First-principles data

Crystal & System & Method & Remark & Segregation energy from substitutional solution in bulk molybdenum (negative when the solute is bound) [eV] \\
\hline
S at the Σ5 symmetric tilt grain boundary with [001] tilt axis and (210) GB plane in bcc Mo & most favorable interstitial site, 1 solute per 0.89 nm² of boundary & r²SCAN & this method missed its lab check & -2.02 \\
Nb at the coincidence boundary between Mo (110) and TiN (001) & solute replacing the most compressed Mo atom, one per 0.84 nm², 12:10 surface-cell coincidence, 26.2° rotation, strain on TiN -1.9% and -4.1% & r²SCAN & not checked against measurements; an idealized interface, with no sites tried inside the TiN & 0.21 \\